[r2SCAN+rVV10] orthorhombic Al2Ru3Si in Cmmm: mean density of states in a window of roughly ±0.2 eV centred on EF = 0.560 states/eV per atom
[HSE] tetragonal ZnCdGeSe4 in I-4: atomic volume = 26.0 Å³ per atom
[PET-OMat-S (machine-learned potential)] tetragonal ordered Hf0.8Zr0.2Ag in P4/mmm: E_form = 0.04 eV per atom
[TASK] cubic GaPtHfLi in F-43m: hole eff. mass (directional harmonic avg.) = 0.510 m0, median optical excitation energy = 4.095 eV